Simulation summary

1. LaO<sub>6</sub>Ra<sub>2</sub>Sb (space group No. 225): r2SCAN meta-GGA formation energy -2.8 eV per atom
2. HfO<sub>4</sub>Sn (space group No. 65): derived from the study of a defect (r2SCAN, against HSE06's band edges), and from the study of self-trapping (r2SCAN, with the carrier's self-interaction removed) cost of replacing a hole by a proton -1.57 eV
3. CsGa<sub>3</sub>Pd<sub>4</sub> (space group No. 123): r2SCAN+rVV10 net magnetic moment 0.0 μB per atom
4. As<sub>2</sub>Mo<sub>2</sub>S<sub>2</sub>Sc(0001) surface (space group No. 194): r2SCAN meta-GGA work function 5.9 eV
5. AlMoSi (space group No. 153): r2SCAN meta-GGA net magnetic moment 0.0 μB per atom
6. Li2(NH3)Te (space group P21/c): G0W0 from r2SCAN (with r2SCAN's spin-orbit coupling added) computed least direct gap by G0W0 with spin-orbit coupling 4.31 eV, computed excess of the least direct gap over the band gap by G0W0 with spin-orbit coupling 0.00 eV
7. AlCu<sub>4</sub>La (space group No. 65): r2SCAN meta-GGA net magnetic moment 0.0 μB per atom
8. Lu2Al2C3 (space group R-3m): r2SCAN meta-GGA formation energy -0.6 eV per atom
9. Zn16TcP7N24 (space group Pm, no. 6): r2SCANh computed band gap with spin-orbit coupling 1.48 eV, density 5.53 g/cm³, energy above competing phases 15 meV/atom
10. MnPV(013) surface (space group No. 62): r2SCAN+rVV10 surface energy 2.3 J/m²
11. AsKS<sub>2</sub>Sc<sub>2</sub>(0001) surface (space group No. 164): r2SCAN+rVV10 surface energy 0.8 J/m²
12. olivine-type Mg<sub>2</sub>S<sub>4</sub>Si (space group No. 62): HSE06 hybrid DFT computed band gap 4.0 eV
13. Gd<sub>2</sub>O<sub>10</sub>Th<sub>2</sub>U (space group No. 166), element: O: r2SCAN meta-GGA energy of a vacancy of O in a face 3.53 eV
14. C<sub>6</sub>Hf<sub>5</sub>O<sub>2</sub>W<sub>2</sub> (space group No. 166): r2SCAN meta-GGA density 12.71 g/cm³, energy above competing phases 141 meV/atom, cohesive energy 7.85 eV/atom, states at Fermi level 0.13 per eV per atom
15. Ba<sub>3</sub>Ge<sub>4</sub>Se (space group No. 62): HSE06 hybrid DFT computed least direct gap 1.67 eV, computed band gap with spin-orbit coupling 1.51 eV
16. NbRuSi<sub>2</sub> (space group No. 71): r2SCAN meta-GGA shear modulus 117 GPa, Young's modulus 298 GPa
17. ZrNi4In (space group F-43m), (110) surface: r2SCAN meta-GGA surface energy 1.9 J/m²
18. Cs2H(NH2) (space group Pnna), (121) surface: HSE06, as a correction to r2SCAN ionisation energy by HSE06 at the most stable face 3.42 eV, electron affinity by HSE06 -0.10 eV
19. O<sub>4</sub>Rh<sub>2</sub>Tl (space group No. 59): r2SCAN meta-GGA shear modulus 28 GPa, Young's modulus 77 GPa
20. Cs<sub>2</sub>HfMg<sub>3</sub>Se<sub>6</sub> (space group No. 14): r2SCAN+rVV10 net magnetic moment 0.0 μB per atom
21. AlN<sub>2</sub>Ta (space group No. 186): HSE06 hybrid DFT computed band gap 1.1 eV
22. Sc15HfIrSi15O56 (space group C2): r2SCAN meta-GGA formation energy -3.3 eV per atom
23. Cd2ZnBeSe4 (space group Pmn21): r2SCAN meta-GGA energy above competing phases 30 meV/atom
24. GaKTe<sub>2</sub> (space group No. 140): r2SCAN+rVV10 formation energy -0.8 eV per atom